Calculated properties

| crystal | space group | functional | result |
|---|---|---|---|
| RuSn2 | I4/mcm | r2SCAN meta-GGA | electronic density of states N(EF) with SO coupling 0.58 per eV per atom |
| Ba5Ga2Se8 | Cmce | r2SCAN+rVV10 | band center ε_4p − E_VBM of occupied Se states -1.55 eV |